First-principles data

displacement of 3 H2O from aqueous [Fe(H2O)6]³⁺ by one C4H5NO4²⁻ ion to form [Fe(C4H5NO4)(H2O)3]⁺, ligand, in any protonation state: iminodiacetate by ωB97M-V/SMD//B3LYP-D4 with 12 explicit outer waters (remark: this method missed its lab check; the method's mean absolute error on like measurements is 1.8 log units; a structure keeps a stray imaginary mode) → log10 of the binding constant at 25 °C 17.1, standard Gibbs energy of reaction at 25 °C -97.6 kJ/mol